compound	symmetry	case	theory	remark	result
methylated a-SiO$_2$ slab modeling SiOCH, bearing 2.8 Si-CH$_3$ groups and 1.4 OH groups per nm²	-	reaction C2F3O2* + H2 → CF3COOH + H* at a full inhibitor layer of CF3COOH (bound by CF3COOH + OH* → C2O2F3* + H2O; 0.7 per nm²), A = 1.45 nm², P = 10 Pa	transition-state theory on r2SCAN+rVV10	this method missed its lab check on layers' densities and losses; one patch of a glass that a learned potential made; the slab may have a lower form	k$_B$ T² d ln k/dT for the reaction from the adsorbed state at 250 °C 1.81 eV; log10 of the pre-exponential factor for the reaction from the adsorbed state in s⁻¹ at 250 °C 9.1; log10 k$_{fwd}$ (k$_{fwd}$ in s⁻¹, adsorbed reactant) at 250 °C -8.4; log k$_b$ (base 10, backward reaction, s⁻¹) at 250 °C 2.8; lg of the reactive collision probability at the surface at 250 °C -20.5
clean W(110) surface	-	surface W atom (bonded to 10 W, and to 2 C and Pt of the adsorbate; 0.1 Å above the adsorbate-free surface's top heavy atom) beside reacted Pt(MeCp)Me3 (split into C8H13Pt (on W) and CH3 (on W)), areal coverage of 0.88 per square nanometer	PBEsol ΔSCF on r2SCAN+rVV10 geometries	its lab check passed, but had no case like this; other products may be lower	W 4f7/2 core-level binding energy (CLBE, Fermi-level reference, aligned to one measured peak) 31.40 eV; W 4f7/2 BE shift from the substrate signal 0.01 eV
alpha-Al$_2$O$_3$	R$\bar{3}$c	S incorporated on the O sublattice (S$_\text{O}$), spin magnetic moments of 1 and 0 μB in charge states +1 and 0, respectively	DD-r2SCAN + one-dimensional multiphonon theory with HSE06 coupling	one charge is never the lowest (negative U); such values missed their lab check badly, and real capture can be far faster	hole capture cross-section σ$_p$ at 300 K via direct multiphonon emission, defect charge q = 0 before capture 9.1e-19 cm²
reaction SiH2Cl2* → SiH2Cl* + Cl* on Co/Si-terminated CoSi(100) precovered with 8.5 Cl per nm²	-	supercell area of 1.17 nm²	harmonic transition-state theory on RPBE//rev-vdW-DF2	the layer rearranges into a higher form than its reference, and a lower one may exist	log10 γ (reaction probability per gas-phase collision with the surface, no blocking by the layer, 300 °C) -44.4